MACE-MPA-0 (machine-learned potential) predicts that Mn6O (space group P-31m) has a GH of 43.12 GPa, a polycrystalline Young's modulus (Hill) of 106.4 GPa, a C11 of 102.5 GPa, a C12 of 36.93 GPa, a C13 of 46.35 GPa and a C33 of 145.8 GPa.
DFT-PBEsol gives BaSrC4 (space group No. 8) (1 + 1 superlattice) a volume per atom of 20.6 Å3/atom.
DFT (r2SCAN) gives Y2Ir3Ga (space group No. 166) a compression modulus of 175 GPa.
TASK gives PdRhAl4 (space group P4/mmm) (1 + 1 superlattice) a DOS within ~0.4 eV of EF of 0.400 states/eV per atom.
PET-MAD-S 1.6 (machine-learned potential) predicts that AgAsSe (space group Pnma) has a formation enthalpy of -0.08 eV atom⁻¹.
hybrid DFT (HSE06) gives Sr2MgZnP2F2 (space group P21/m) (2 + 2 superlattice) a calculated Eg of 2.31 eV.
r2SCAN+D3(BJ) gives ZrTaSeTe3 (space group No. 156) a formation enthalpy of -0.84 eV atom⁻¹.
PET-OMat-S (machine-learned potential) gives Ba4PbP (space group No. 123) a formation enthalpy of -0.62 eV atom⁻¹.
DFT (r2SCAN) predicts that MgZnC (space group No. 123) (4 + 4 superlattice) has a strong-absorption edge at α = 10 × 10⁴ cm⁻¹ of 2.168 eV, an optical reflectivity at a wavelength of 589 nm of 31.71 %, an optical constant n at 589 nm of 3.522, an extinction coefficient at 589 nm of 0.429, an optical constant n at 193 nm of 1.932 and an extinction coefficient at 193 nm of 2.153.
DFT (r2SCAN) gives MnCuCo4Sn2 (space group P4/mmm) (1 + 1 superlattice) (remark: doubtful: it relaxed to a cell whose proportions differ from the given one's by over 8%) a compression modulus of 147 GPa.
SevenNet-l3i5 (machine-learned potential) predicts that delafossite CuAlO2 (space group R-3m) has a formation enthalpy of -2.08 eV atom⁻¹.
DFT (r2SCAN) predicts that TaTiSi (space group No. 125) (2 + 2 superlattice) has a density ρ of 9.059 g/cm³, a mean nearest-neighbor separation of 2.578 Å, an a-axis length of 6.134 Å, a c of 10.01 Å, an average distance d_avg from Ta to the 15 nearest atoms of 3.002 Å and an average distance d_avg from Ti to the 15 nearest atoms of 2.989 Å.
DFT (r2SCAN) gives RbKH2S2O6 (space group P-1) (2 + 2 superlattice) a calculated Eg of 5.31 eV.
DFT (r2SCAN) predicts that CuAgSc2S4 (space group No. 82) (1 + 1 superlattice) has a formation enthalpy of -1.32 eV atom⁻¹.
DFT (r2SCAN) predicts that Ni3C (space group No. 182) has an optical reflectivity at a wavelength of 589 nm of 45.51 %, an optical constant n at 589 nm of 2.739, an extinction coefficient at 589 nm of 2.475, an optical constant n at 193 nm of 1.254 and an extinction coefficient at 193 nm of 1.602.
rMS-RPBEl gives Hf4InGaC2 (space group No. 166) (1 + 1 superlattice) (remark: doubtful: it includes the strain energy of another functional's geometry) a formation enthalpy of -0.77 eV atom⁻¹.